Relaxed structures from a DFT study of interstitial H near the interface of pseudomorphic Al0.5Ga0.5N on GaN(0001)

They can include metastable forms and reference structures, such as a clean host or a free molecule. Learned potentials proposed many of the starting structures, and made any amorphous part.

A periodic cell (Al40Ga120HN160, charge +1), relaxed in r2SCAN:
321
Lattice="12.7344 0 0 0 11.0283 0 0 0 25.6158" pbc="T T T"
N 0.002 1.84 0.733
N 3.181 1.837 0.686
N 6.369 1.839 0.73
N 9.55 1.838 0.686
N 1.589 4.594 0.686
N 4.777 4.596 0.73
N 7.958 4.594 0.684
N 11.145 4.596 0.732
N 3.185 7.354 0.73
N 6.365 7.352 0.683
N 9.553 7.354 0.73
N 12.732 7.352 0.686
N 1.593 10.112 0.732
N 4.774 10.109 0.684
N 7.961 10.111 0.73
N 11.141 10.11 0.686
Ga 4.771 0.917 1.336
Ga 7.965 0.923 1.348
Ga 11.138 0.917 1.339
Ga 3.179 3.674 1.337
Ga 6.373 3.68 1.347
Ga 9.545 3.674 1.337
Ga 1.587 6.431 1.336
Ga 4.781 6.437 1.347
Ga 7.954 6.431 1.335
Ga 11.147 6.437 1.349
Ga 3.189 9.194 1.348
Ga 6.362 9.188 1.335
Ga 9.556 9.194 1.349
Ga 12.729 9.188 1.337
Ga 1.597 0.923 1.351
Ga 0.005 3.68 1.351
N 1.593 0.922 3.311
N 4.774 0.919 3.298
N 7.963 0.921 3.306
N 11.143 0.92 3.304
N 0.002 3.677 3.311
N 3.182 3.676 3.3
N 6.37 3.678 3.304
N 9.55 3.675 3.301
N 1.59 6.433 3.299
N 4.778 6.435 3.304
N 7.957 6.433 3.296
N 11.144 6.435 3.307
N 3.186 9.192 3.306
N 6.366 9.19 3.296
N 9.554 9.193 3.306
N 12.732 9.191 3.301
Ga 0 1.839 3.932
Ga 3.187 1.839 3.931
Ga 6.368 1.839 3.926
Ga 9.552 1.839 3.933
Ga 1.594 4.597 3.931
Ga 4.776 4.596 3.925
Ga 7.96 4.597 3.93
Ga 11.141 4.596 3.928
Ga 0.001 7.353 3.929
Ga 3.185 7.352 3.925
Ga 6.369 7.354 3.929
Ga 9.549 7.353 3.926
Ga 1.592 10.109 3.928
Ga 4.778 10.11 3.929
Ga 7.958 10.109 3.926
Ga 11.143 10.111 3.933
N 0.002 1.84 5.907
N 3.187 1.839 5.896
N 6.37 1.84 5.888
N 9.554 1.838 5.898
N 1.593 4.597 5.896
N 4.777 4.596 5.887
N 7.96 4.597 5.89
N 11.143 4.597 5.895
N 0.001 7.354 5.89
N 3.186 7.352 5.887
N 6.368 7.353 5.889
N 9.55 7.354 5.888
N 1.594 10.11 5.894
N 4.779 10.11 5.889
N 7.959 10.11 5.888
N 11.143 10.113 5.898
Ga 1.6 0.916 6.512
Ga 4.782 0.918 6.514
Ga 7.957 0.918 6.516
Ga 11.141 0.919 6.52
Ga 0 3.685 6.513
Ga 3.189 3.679 6.514
Ga 6.368 3.677 6.517
Ga 9.547 3.679 6.516
Ga 1.594 6.439 6.514
Ga 4.778 6.433 6.516
Ga 7.958 6.434 6.517
Ga 11.141 6.439 6.514
Ga 0 9.19 6.516
Ga 3.19 9.188 6.513
Ga 6.369 9.19 6.518
Ga 9.547 9.191 6.517
N 1.599 0.917 8.501
N 4.782 0.917 8.474
N 7.962 0.918 8.479
N 11.153 0.926 8.509
N 0 3.683 8.502
N 3.186 3.678 8.476
N 6.367 3.676 8.479
N 9.547 3.678 8.477
N 1.592 6.439 8.475
N 4.777 6.432 8.478
N 7.958 6.434 8.477
N 11.14 6.44 8.477
N -0.001 9.189 8.477
N 3.19 9.188 8.475
N 6.369 9.19 8.478
N 9.55 9.194 8.479
Ga 0.015 1.846 9.028
Ga 3.206 1.845 9.097
Ga 6.37 1.839 9.107
Ga 9.541 1.846 9.107
Ga 1.608 4.609 9.098
Ga 4.78 4.597 9.111
Ga 7.954 4.599 9.109
Ga 11.123 4.608 9.098
Ga 0 7.351 9.108
Ga 3.189 7.35 9.105
Ga 6.368 7.353 9.109
Ga 9.543 7.355 9.107
Ga 1.596 10.088 9.096
Ga 4.782 10.108 9.107
Ga 7.956 10.109 9.112
Ga 11.142 10.098 9.107
N 3.21 1.843 11.055
N 6.366 1.841 11.068
N 9.532 1.845 11.064
N 1.607 4.614 11.057
N 4.769 4.589 11.072
N 7.954 4.596 11.067
N 11.105 4.622 11.059
N 3.191 7.343 11.066
N 6.366 7.352 11.066
N 9.533 7.354 11.068
N 12.733 7.351 11.067
N 1.599 10.064 11.058
N 4.779 10.11 11.066
N 7.952 10.11 11.073
N 11.136 10.091 11.065
N 12.714 1.83 11.157
Ga 1.738 0.817 11.685
Ga 4.8 0.914 11.715
Ga 7.941 0.918 11.706
Ga 11.039 0.862 11.716
Ga 3.185 3.678 11.719
Ga 6.365 3.678 11.704
Ga 9.531 3.679 11.72
Ga 12.716 3.848 11.686
Ga 4.782 6.426 11.704
Ga 7.948 6.43 11.715
Ga 1.6 6.455 11.715
Ga 11.123 6.464 11.705
Ga 3.209 9.164 11.704
Ga 6.365 9.184 11.714
Ga 9.532 9.18 11.706
Ga 12.726 9.18 11.72
H 0.157 1.916 12.164
N 1.617 0.936 13.632
N 0.026 3.691 13.633
N 4.74 0.9 13.676
N 7.986 0.937 13.655
N 11.106 0.899 13.676
N 3.147 3.656 13.677
N 6.395 3.693 13.655
N 9.515 3.657 13.68
N 1.557 6.414 13.676
N 4.804 6.45 13.655
N 7.924 6.414 13.679
N 11.17 6.451 13.654
N 3.212 9.207 13.653
N 6.333 9.171 13.678
N 9.578 9.208 13.655
N 12.7 9.171 13.679
Al 3.184 1.839 14.267
Ga 6.365 1.84 14.282
Al 9.541 1.839 14.272
Ga 12.726 1.835 14.321
Al 1.592 4.596 14.267
Ga 4.776 4.596 14.28
Al 7.953 4.596 14.268
Ga 11.133 4.598 14.283
Ga 3.185 7.35 14.282
Al 12.731 7.35 14.268
Al 6.364 7.351 14.267
Ga 9.545 7.352 14.282
Ga 1.59 10.101 14.282
Al 4.775 10.107 14.267
Ga 7.955 10.109 14.281
Al 11.137 10.102 14.271
N 3.144 1.817 16.155
N 9.515 1.818 16.16
N 0.027 1.855 16.244
N 6.393 1.854 16.234
N 1.553 4.573 16.155
N 4.801 4.611 16.233
N 7.923 4.575 16.159
N 11.171 4.61 16.232
N 6.331 7.332 16.158
N 12.698 7.332 16.158
N 3.21 7.368 16.234
N 9.578 7.368 16.234
N 1.618 10.127 16.232
N 4.739 10.089 16.157
N 7.986 10.126 16.234
N 11.107 10.09 16.16
Al 1.599 0.918 16.813
Ga 4.764 0.912 16.81
Al 7.959 0.92 16.806
Ga 11.124 0.909 16.819
Al 0.002 3.684 16.813
Ga 3.172 3.67 16.81
Al 6.368 3.678 16.806
Ga 9.538 3.671 16.812
Ga 1.581 6.428 16.811
Al 4.777 6.435 16.805
Ga 7.947 6.428 16.811
Al 11.144 6.436 16.806
Al 3.187 9.192 16.805
Ga 6.356 9.184 16.81
Al 9.551 9.191 16.806
Ga 12.723 9.184 16.812
N 1.624 0.939 18.698
N 7.992 0.939 18.696
N 0.032 3.696 18.698
N 6.399 3.696 18.695
N 4.808 6.453 18.695
N 11.175 6.452 18.695
N 3.215 9.21 18.695
N 9.584 9.21 18.696
N 4.74 0.9 18.764
N 11.108 0.9 18.768
N 3.148 3.656 18.764
N 9.517 3.657 18.766
N 1.557 6.413 18.764
N 7.925 6.414 18.765
N 6.332 9.171 18.765
N 12.7 9.171 18.765
Ga 0.006 1.842 19.345
Al 3.177 1.835 19.341
Ga 6.372 1.842 19.34
Al 9.543 1.835 19.341
Al 1.586 4.592 19.341
Ga 4.781 4.599 19.34
Al 7.952 4.592 19.339
Ga 11.147 4.6 19.343
Al 6.36 7.349 19.338
Al 12.727 7.348 19.339
Ga 3.189 7.356 19.34
Ga 9.556 7.356 19.341
Ga 1.598 10.112 19.343
Al 4.768 10.106 19.338
Ga 7.964 10.113 19.341
Al 11.136 10.105 19.341
N 3.146 1.818 21.229
N 9.514 1.817 21.229
N 1.555 4.574 21.229
N 7.922 4.574 21.228
N 6.33 7.331 21.228
N 12.697 7.331 21.229
N 4.738 10.089 21.228
N 11.106 10.088 21.23
N 0.03 1.856 21.3
N 6.397 1.856 21.298
N 4.805 4.613 21.298
N 11.172 4.613 21.3
N 3.213 7.37 21.298
N 9.581 7.37 21.298
N 1.621 10.127 21.299
N 7.989 10.127 21.298
Al 1.595 0.922 21.872
Ga 4.765 0.914 21.87
Al 7.962 0.922 21.871
Ga 11.132 0.913 21.871
Al 0.003 3.679 21.872
Ga 3.173 3.671 21.87
Al 6.37 3.679 21.87
Ga 9.54 3.671 21.871
Ga 1.581 6.428 21.87
Al 4.778 6.436 21.87
Ga 7.948 6.428 21.869
Al 11.146 6.436 21.871
Al 3.187 9.193 21.871
Ga 6.357 9.185 21.869
Al 9.554 9.193 21.871
Ga 12.724 9.185 21.871
N 1.627 0.94 23.765
N 4.74 0.9 23.827
N 7.995 0.94 23.764
N 11.108 0.9 23.828
N 0.035 3.697 23.766
N 3.148 3.656 23.828
N 6.402 3.697 23.764
N 9.516 3.656 23.828
N 1.557 6.413 23.828
N 7.924 6.413 23.826
N 4.81 6.454 23.763
N 11.178 6.454 23.765
N 3.219 9.211 23.764
N 6.332 9.171 23.826
N 9.586 9.211 23.764
N 12.699 9.171 23.828
Ga 0.004 1.841 24.395
Al 3.18 1.837 24.402
Ga 6.372 1.841 24.393
Al 9.547 1.837 24.402
Al 1.588 4.594 24.402
Ga 4.78 4.598 24.393
Al 7.956 4.594 24.401
Ga 11.147 4.598 24.394
Ga 3.188 7.355 24.393
Al 6.364 7.351 24.4
Ga 9.555 7.356 24.393
Al 12.731 7.351 24.402
Ga 1.596 10.113 24.394
Al 4.772 10.108 24.401
Ga 7.963 10.113 24.393
Al 11.139 10.108 24.402

A periodic cell (Al40Ga120HN160, charge +1), relaxed in r2SCAN:
321
Lattice="12.7344 0 0 0 11.0283 0 0 0 25.6158" pbc="T T T"
N 0.001 1.841 0.732
N 3.181 1.839 0.686
N 6.368 1.841 0.73
N 9.548 1.839 0.685
N 1.589 4.596 0.686
N 4.776 4.598 0.73
N 7.956 4.596 0.684
N 11.143 4.598 0.731
N 3.185 7.355 0.731
N 6.365 7.353 0.684
N 9.552 7.355 0.731
N 12.732 7.354 0.686
N 1.593 10.113 0.732
N 4.773 10.11 0.685
N 7.96 10.112 0.73
N 11.14 10.111 0.686
Ga 4.77 0.918 1.339
Ga 11.136 0.918 1.339
Ga 3.178 3.675 1.339
Ga 9.544 3.675 1.339
Ga 1.586 6.433 1.338
Ga 7.953 6.432 1.339
Ga 6.362 9.189 1.338
Ga 12.728 9.19 1.34
Ga 1.596 0.924 1.352
Ga 7.964 0.924 1.351
Ga 0.004 3.681 1.352
Ga 6.372 3.682 1.35
Ga 4.781 6.439 1.35
Ga 11.147 6.439 1.351
Ga 3.188 9.196 1.351
Ga 9.555 9.195 1.351
N 1.595 0.923 3.309
N 4.775 0.921 3.3
N 7.963 0.923 3.306
N 11.142 0.921 3.3
N 0.002 3.68 3.307
N 3.183 3.678 3.3
N 6.371 3.681 3.305
N 9.55 3.678 3.299
N 1.591 6.436 3.298
N 4.779 6.438 3.305
N 7.958 6.435 3.299
N 11.145 6.438 3.306
N -0.001 9.193 3.3
N 3.186 9.194 3.307
N 6.367 9.192 3.298
N 9.554 9.194 3.306
Ga 0 1.841 3.93
Ga 3.186 1.842 3.933
Ga 6.369 1.841 3.928
Ga 9.553 1.842 3.933
Ga 1.593 4.6 3.931
Ga 4.777 4.599 3.927
Ga 7.961 4.599 3.933
Ga 11.142 4.598 3.929
Ga 0.002 7.356 3.933
Ga 3.184 7.354 3.928
Ga 6.37 7.356 3.933
Ga 9.551 7.355 3.93
Ga 1.592 10.112 3.93
Ga 4.779 10.112 3.931
Ga 7.96 10.112 3.93
Ga 11.144 10.113 3.933
N 0.003 1.842 5.895
N 3.188 1.843 5.896
N 6.373 1.843 5.888
N 9.554 1.843 5.892
N 1.594 4.601 5.89
N 4.78 4.601 5.888
N 7.962 4.6 5.893
N 11.143 4.6 5.89
N 0.002 7.356 5.893
N 3.186 7.355 5.889
N 6.371 7.356 5.892
N 9.553 7.356 5.892
N 1.594 10.113 5.895
N 4.78 10.112 5.89
N 7.962 10.113 5.891
N 11.145 10.113 5.893
Ga 1.595 0.923 6.516
Ga 4.785 0.921 6.51
Ga 7.963 0.922 6.519
Ga 11.143 0.922 6.516
Ga 0.001 3.684 6.514
Ga 3.188 3.687 6.51
Ga 6.371 3.68 6.518
Ga 9.553 3.681 6.52
Ga 1.594 6.439 6.518
Ga 4.779 6.438 6.518
Ga 7.962 6.437 6.52
Ga 11.143 6.438 6.52
Ga 0 9.193 6.516
Ga 3.189 9.192 6.513
Ga 6.373 9.193 6.519
Ga 9.553 9.194 6.52
N 1.599 0.926 8.493
N 4.79 0.92 8.471
N 7.965 0.922 8.482
N 11.143 0.923 8.479
N 0.001 3.687 8.479
N 3.189 3.692 8.471
N 6.371 3.68 8.481
N 9.554 3.681 8.481
N 1.595 6.44 8.48
N 4.78 6.439 8.481
N 7.963 6.438 8.48
N 11.144 6.439 8.484
N 0.001 9.193 8.479
N 3.192 9.191 8.478
N 6.374 9.194 8.479
N 9.555 9.195 8.484
Ga 6.377 1.843 9.107
Ga 9.553 1.845 9.107
Ga 3.212 1.857 9.065
Ga 12.725 1.852 9.085
Ga 1.595 4.604 9.103
Ga 4.783 4.603 9.106
Ga 7.963 4.601 9.108
Ga 11.14 4.602 9.11
Ga 0.003 7.355 9.106
Ga 3.188 7.353 9.108
Ga 6.374 7.357 9.108
Ga 9.551 7.357 9.112
Ga 1.597 10.098 9.085
Ga 4.785 10.111 9.103
Ga 7.963 10.113 9.111
Ga 11.146 10.114 9.108
N 3.232 1.868 11.04
N 0.005 1.848 11.066
N 6.375 1.841 11.071
N 9.56 1.845 11.07
N 1.595 4.602 11.066
N 4.779 4.601 11.071
N 7.963 4.601 11.069
N 11.142 4.599 11.075
N 0.006 7.36 11.07
N 3.184 7.354 11.073
N 6.373 7.357 11.068
N 9.55 7.357 11.075
N 1.601 10.113 11.066
N 4.783 10.112 11.065
N 7.962 10.112 11.074
N 11.153 10.118 11.075
Ga 1.647 0.954 11.489
Ga 4.797 0.914 11.698
Ga 7.966 0.922 11.697
Ga 11.139 0.926 11.702
Ga 0.001 3.692 11.694
Ga 3.188 3.699 11.699
Ga 6.373 3.681 11.696
Ga 9.548 3.682 11.71
Ga 1.593 6.439 11.709
Ga 4.784 6.439 11.696
Ga 7.96 6.436 11.71
Ga 11.142 6.441 11.697
Ga 0.002 9.189 11.701
Ga 3.197 9.189 11.693
Ga 6.374 9.19 11.709
Ga 9.555 9.195 11.701
H 0.722 0.419 13.218
N 1.531 0.888 13.635
N 4.716 0.892 13.667
N 7.98 0.936 13.653
N 11.12 0.913 13.684
N 3.128 3.64 13.668
N 0.018 3.725 13.654
N 6.391 3.688 13.652
N 9.514 3.66 13.68
N 1.56 6.419 13.679
N 4.809 6.437 13.652
N 7.927 6.416 13.678
N 11.168 6.465 13.652
N 3.234 9.187 13.653
N 6.338 9.169 13.678
N 9.587 9.217 13.657
N 12.717 9.184 13.684
Al 3.186 1.841 14.246
Ga 6.359 1.837 14.273
Al 9.531 1.842 14.264
Al 1.585 4.606 14.267
Ga 4.773 4.584 14.273
Al 7.95 4.596 14.262
Ga 11.118 4.624 14.28
Ga 3.198 7.326 14.28
Al 6.367 7.347 14.263
Al 12.727 7.346 14.265
Ga 9.543 7.361 14.277
Al 4.785 10.1 14.266
Ga 7.959 10.109 14.277
Al 11.139 10.111 14.277
Ga 12.63 1.952 14.36
Ga 1.638 9.97 14.361
N 3.119 1.803 16.124
N 9.508 1.818 16.156
N 6.381 1.85 16.227
N 1.548 4.576 16.158
N 4.791 4.602 16.227
N 7.916 4.573 16.156
N 11.163 4.615 16.235
N 6.327 7.329 16.157
N 12.696 7.334 16.158
N 3.21 7.365 16.235
N 9.574 7.371 16.233
N 4.736 10.085 16.157
N 7.983 10.125 16.232
N 11.107 10.092 16.166
N 0.014 1.866 16.266
N 1.622 10.113 16.266
Al 1.583 0.917 16.816
Ga 4.754 0.908 16.803
Al 7.951 0.919 16.803
Ga 11.11 0.909 16.83
Ga 3.162 3.666 16.804
Al 6.363 3.675 16.801
Ga 9.532 3.672 16.811
Al 12.729 3.699 16.829
Ga 1.579 6.429 16.814
Al 4.777 6.428 16.805
Ga 7.945 6.426 16.808
Al 11.137 6.439 16.808
Al 3.2 9.18 16.829
Ga 6.357 9.18 16.81
Al 9.546 9.191 16.807
Ga 12.708 9.175 16.831
N 1.618 0.937 18.697
N 7.986 0.939 18.692
N 0.028 3.7 18.708
N 6.395 3.694 18.69
N 4.805 6.449 18.694
N 11.172 6.455 18.697
N 3.216 9.206 18.708
N 9.58 9.211 18.696
N 4.731 0.9 18.756
N 11.102 0.9 18.774
N 3.143 3.651 18.757
N 9.512 3.657 18.765
N 1.555 6.414 18.767
N 7.921 6.414 18.763
N 6.33 9.171 18.764
N 12.696 9.17 18.775
Ga 0 1.844 19.349
Al 3.172 1.833 19.343
Ga 6.366 1.842 19.338
Al 9.535 1.837 19.343
Al 1.583 4.592 19.344
Ga 4.777 4.595 19.339
Al 7.947 4.592 19.338
Ga 11.139 4.603 19.348
Al 6.357 7.347 19.338
Al 12.724 7.346 19.346
Ga 3.189 7.35 19.348
Ga 9.551 7.357 19.343
Ga 1.595 10.111 19.349
Al 4.768 10.107 19.343
Ga 7.961 10.114 19.342
Al 11.129 10.105 19.348
N 3.143 1.817 21.229
N 9.509 1.818 21.23
N 1.554 4.574 21.23
N 7.918 4.574 21.226
N 6.327 7.331 21.227
N 12.695 7.331 21.232
N 4.737 10.09 21.229
N 11.102 10.089 21.233
N 0.027 1.856 21.302
N 6.392 1.856 21.295
N 4.801 4.612 21.295
N 11.168 4.614 21.302
N 3.211 7.369 21.301
N 9.578 7.371 21.299
N 1.619 10.127 21.302
N 7.986 10.128 21.298
Al 1.592 0.922 21.876
Ga 4.762 0.914 21.873
Al 7.958 0.922 21.872
Ga 11.127 0.914 21.875
Al 0 3.68 21.874
Ga 3.171 3.67 21.874
Al 6.367 3.678 21.87
Ga 9.536 3.672 21.873
Ga 1.579 6.428 21.875
Al 4.777 6.435 21.872
Ga 7.945 6.428 21.871
Al 11.142 6.437 21.875
Al 3.186 9.193 21.874
Ga 6.355 9.184 21.872
Al 9.55 9.193 21.874
Ga 12.721 9.184 21.875
N 1.625 0.941 23.766
N 4.738 0.9 23.828
N 7.992 0.941 23.764
N 11.105 0.901 23.829
N 0.033 3.698 23.765
N 3.147 3.657 23.828
N 6.4 3.698 23.763
N 9.513 3.657 23.828
N 1.555 6.414 23.829
N 7.922 6.414 23.826
N 4.809 6.454 23.764
N 11.176 6.456 23.766
N 3.217 9.212 23.765
N 6.33 9.171 23.827
N 9.584 9.212 23.765
N 12.698 9.172 23.829
Ga 0.002 1.842 24.397
Al 3.178 1.837 24.405
Ga 6.37 1.842 24.396
Al 9.545 1.838 24.404
Al 1.587 4.594 24.405
Ga 4.779 4.599 24.396
Al 7.953 4.595 24.403
Ga 11.145 4.599 24.397
Ga 3.187 7.356 24.396
Al 6.362 7.351 24.403
Ga 9.553 7.356 24.396
Al 12.729 7.352 24.405
Ga 1.595 10.113 24.397
Al 4.771 10.109 24.404
Ga 7.961 10.114 24.396
Al 11.137 10.109 24.405

A periodic cell (Al40Ga120HN160, charge -1), relaxed in r2SCAN:
321
Lattice="12.7344 0 0 0 11.0283 0 0 0 25.6158" pbc="T T T"
N -0.001 1.838 0.723
N 3.179 1.836 0.676
N 6.367 1.838 0.721
N 9.547 1.836 0.677
N 1.587 4.593 0.677
N 4.775 4.595 0.722
N 7.956 4.593 0.676
N 11.142 4.595 0.723
N 6.364 7.35 0.676
N 12.73 7.349 0.678
N 3.183 7.352 0.722
N 9.551 7.351 0.724
N 1.591 10.108 0.722
N 4.772 10.107 0.675
N 7.96 10.108 0.722
N 11.139 10.106 0.678
Ga 1.594 0.92 1.347
Ga 4.768 0.914 1.333
Ga 7.963 0.92 1.347
Ga 11.135 0.914 1.336
Ga 0.003 3.678 1.348
Ga 3.176 3.672 1.334
Ga 6.371 3.678 1.346
Ga 9.544 3.672 1.336
Ga 1.584 6.429 1.336
Ga 4.779 6.436 1.347
Ga 7.952 6.429 1.336
Ga 3.187 9.192 1.346
Ga 6.36 9.186 1.334
Ga 9.554 9.191 1.349
Ga 12.726 9.185 1.337
Ga 11.146 6.434 1.351
N 1.589 0.918 3.298
N 4.771 0.916 3.288
N 7.96 0.918 3.298
N 11.138 0.915 3.291
N 3.178 3.674 3.289
N 6.367 3.677 3.296
N 9.547 3.674 3.291
N 12.732 3.676 3.298
N 1.586 6.431 3.291
N 4.775 6.435 3.298
N 7.955 6.431 3.291
N 11.142 6.432 3.303
N 3.183 9.19 3.296
N 6.363 9.188 3.288
N 9.551 9.188 3.3
N 12.729 9.185 3.293
Ga 3.181 1.837 3.931
Ga 6.364 1.836 3.928
Ga 9.551 1.838 3.934
Ga 12.729 1.837 3.931
Ga 1.589 4.595 3.935
Ga 4.772 4.594 3.929
Ga 7.958 4.595 3.935
Ga 11.139 4.592 3.938
Ga 9.547 7.349 3.937
Ga 12.733 7.35 3.94
Ga 3.178 7.352 3.932
Ga 6.367 7.353 3.935
Ga 1.588 10.105 3.931
Ga 4.774 10.107 3.933
Ga 7.956 10.105 3.931
Ga 11.141 10.107 3.938
N 3.178 1.835 5.879
N 6.366 1.835 5.877
N 9.552 1.839 5.884
N 12.727 1.839 5.882
N 1.586 4.595 5.885
N 4.772 4.597 5.878
N 7.959 4.595 5.885
N 11.139 4.591 5.892
N 9.547 7.347 5.891
N 12.731 7.347 5.893
N 3.175 7.354 5.883
N 6.369 7.354 5.885
N 1.587 10.102 5.882
N 4.772 10.105 5.882
N 7.957 10.102 5.882
N 11.14 10.106 5.89
Ga 1.582 0.913 6.515
Ga 4.772 0.916 6.518
Ga 7.961 0.913 6.515
Ga 11.14 0.917 6.529
Ga -0.001 3.675 6.535
Ga 3.18 3.676 6.52
Ga 6.364 3.675 6.519
Ga 9.545 3.675 6.535
Ga 1.591 6.429 6.535
Ga 4.772 6.44 6.517
Ga 7.954 6.429 6.535
Ga 11.139 6.428 6.534
Ga 3.182 9.191 6.532
Ga 6.362 9.192 6.532
Ga 9.547 9.185 6.53
Ga 12.732 9.185 6.531
N 1.57 0.907 8.457
N 4.771 0.92 8.459
N 7.971 0.907 8.457
N 11.139 0.913 8.479
N 0.001 3.674 8.489
N 3.181 3.675 8.46
N 6.361 3.674 8.462
N 9.542 3.675 8.487
N 1.592 6.426 8.487
N 7.95 6.426 8.487
N 11.138 6.425 8.488
N 4.771 6.454 8.459
N 3.182 9.198 8.485
N 6.361 9.198 8.483
N 9.548 9.18 8.484
N 12.729 9.18 8.482
Ga 3.167 1.829 9.09
Ga 6.375 1.828 9.093
Ga 9.548 1.834 9.119
Ga 12.729 1.833 9.122
Ga 1.606 4.585 9.144
Ga 4.77 4.611 9.094
Ga 7.939 4.584 9.144
Ga 11.137 4.586 9.13
Ga 0 7.342 9.125
Ga 9.543 7.341 9.127
Ga 3.181 7.358 9.125
Ga 6.362 7.359 9.122
Ga 1.584 10.107 9.121
Ga 4.772 10.129 9.143
Ga 7.956 10.107 9.121
Ga 11.14 10.103 9.121
N 3.106 1.795 11.002
N 6.436 1.792 11.007
N 4.768 4.683 11.008
N 9.563 1.834 11.072
N 12.712 1.832 11.078
N 1.624 4.574 11.094
N 7.921 4.573 11.094
N 11.136 4.581 11.086
N -0.001 7.335 11.078
N 9.542 7.333 11.084
N 3.17 7.376 11.08
N 6.372 7.379 11.075
N 1.57 10.093 11.078
N 7.967 10.093 11.077
N 11.14 10.099 11.075
N 4.773 10.155 11.093
Ga 1.571 0.908 11.693
Ga 7.974 0.908 11.693
Ga 11.136 0.912 11.718
Ga 6.255 3.614 11.742
Ga 0.017 3.674 11.707
Ga 9.523 3.672 11.717
Ga 1.601 6.412 11.718
Ga 7.937 6.412 11.717
Ga 11.14 6.419 11.709
Ga 4.772 6.461 11.693
Ga 3.189 9.217 11.708
Ga 6.352 9.215 11.718
Ga 9.548 9.174 11.707
Ga 12.728 9.172 11.717
Ga 4.768 1.043 11.751
Ga 3.285 3.611 11.751
H 4.77 2.756 12.368
N 1.621 0.936 13.658
N 4.739 0.853 13.748
N 7.985 0.935 13.658
N 11.107 0.898 13.688
N 0.021 3.692 13.667
N 3.108 3.677 13.748
N 6.433 3.713 13.721
N 9.522 3.656 13.691
N 1.549 6.418 13.691
N 4.803 6.446 13.659
N 7.931 6.417 13.691
N 11.17 6.45 13.666
N 3.208 9.198 13.669
N 6.336 9.162 13.692
N 9.58 9.208 13.664
N 12.697 9.171 13.688
Ga 0.001 1.838 14.274
Al 3.187 1.84 14.273
Ga 6.353 1.841 14.279
Al 9.543 1.836 14.263
Al 1.571 4.603 14.28
Ga 4.771 4.581 14.278
Al 7.973 4.602 14.28
Ga 11.139 4.591 14.276
Ga 3.18 7.343 14.273
Al 6.365 7.343 14.262
Ga 9.548 7.354 14.276
Al 12.73 7.353 14.265
Ga 1.593 10.11 14.274
Al 4.772 10.086 14.281
Ga 7.953 10.11 14.273
Al 11.139 10.109 14.264
N 3.143 1.814 16.177
N 9.514 1.817 16.165
N 0.025 1.853 16.241
N 1.542 4.581 16.182
N 7.935 4.58 16.182
N 11.168 4.611 16.242
N 6.332 7.327 16.165
N 12.695 7.334 16.165
N 3.207 7.363 16.241
N 9.579 7.37 16.241
N 1.617 10.123 16.241
N 4.739 10.071 16.183
N 7.986 10.123 16.24
N 11.106 10.089 16.163
N 6.396 1.851 16.25
N 4.801 4.612 16.25
Al 1.592 0.919 16.802
Ga 4.764 0.906 16.797
Al 7.959 0.919 16.8
Ga 11.131 0.913 16.801
Ga 3.168 3.672 16.798
Al 6.371 3.678 16.794
Ga 9.543 3.669 16.808
Al 12.731 3.676 16.805
Ga 1.577 6.429 16.808
Al 4.775 6.431 16.801
Ga 7.95 6.429 16.808
Al 11.143 6.434 16.8
Al 3.182 9.185 16.804
Ga 6.359 9.178 16.807
Al 9.552 9.192 16.799
Ga 12.722 9.185 16.802
N 1.621 0.936 18.7
N 7.993 0.936 18.699
N 0.029 3.692 18.702
N 6.4 3.695 18.697
N 4.807 6.453 18.7
N 11.174 6.451 18.698
N 3.212 9.207 18.701
N 9.583 9.209 18.697
N 4.74 0.897 18.767
N 11.107 0.898 18.767
N 3.147 3.656 18.767
N 9.517 3.654 18.772
N 1.555 6.415 18.772
N 7.925 6.415 18.772
N 6.334 9.168 18.771
N 12.698 9.17 18.767
Ga 0.003 1.839 19.334
Al 3.176 1.833 19.328
Ga 6.371 1.84 19.327
Al 9.544 1.832 19.333
Al 1.584 4.59 19.331
Ga 4.779 4.596 19.328
Al 7.952 4.59 19.331
Ga 11.146 4.598 19.335
Al 6.36 7.347 19.334
Al 12.726 7.348 19.333
Ga 3.188 7.354 19.334
Ga 9.556 7.356 19.333
Ga 1.595 10.111 19.333
Al 4.768 10.104 19.329
Ga 7.964 10.111 19.333
Al 11.135 10.105 19.331
N 3.145 1.815 21.224
N 9.513 1.815 21.227
N 1.553 4.573 21.226
N 7.921 4.573 21.226
N 6.329 7.329 21.228
N 12.695 7.33 21.227
N 4.737 10.086 21.225
N 11.104 10.087 21.226
N 0.028 1.854 21.298
N 6.396 1.854 21.294
N 4.804 4.611 21.295
N 11.171 4.612 21.298
N 3.212 7.368 21.298
N 9.58 7.369 21.297
N 1.62 10.125 21.297
N 7.988 10.125 21.297
Al 1.594 0.92 21.863
Ga 4.764 0.912 21.859
Al 7.96 0.92 21.863
Ga 11.131 0.912 21.863
Al 0.002 3.677 21.863
Ga 3.172 3.669 21.859
Al 6.369 3.676 21.861
Ga 9.539 3.669 21.862
Ga 1.58 6.426 21.862
Al 4.777 6.433 21.863
Ga 7.948 6.426 21.862
Al 11.144 6.434 21.865
Al 3.185 9.191 21.863
Ga 6.356 9.183 21.861
Al 9.553 9.191 21.864
Ga 12.723 9.184 21.863
N 1.625 0.938 23.758
N 4.739 0.898 23.82
N 7.993 0.938 23.758
N 11.106 0.897 23.822
N 0.034 3.695 23.759
N 3.147 3.655 23.82
N 6.401 3.696 23.757
N 9.514 3.655 23.821
N 1.554 6.412 23.822
N 7.923 6.412 23.821
N 4.809 6.452 23.758
N 11.176 6.453 23.759
N 3.217 9.21 23.758
N 6.331 9.169 23.821
N 9.585 9.209 23.759
N 12.697 9.169 23.822
Ga 0.003 1.84 24.388
Al 3.179 1.835 24.395
Ga 6.37 1.84 24.387
Al 9.546 1.835 24.396
Al 1.587 4.592 24.396
Ga 4.778 4.596 24.387
Al 7.954 4.592 24.396
Ga 11.145 4.597 24.389
Al 6.362 7.349 24.395
Al 12.729 7.349 24.397
Ga 3.186 7.353 24.387
Ga 9.554 7.353 24.389
Ga 1.594 10.111 24.388
Al 4.77 10.106 24.395
Ga 7.962 10.111 24.388
Al 11.137 10.106 24.397
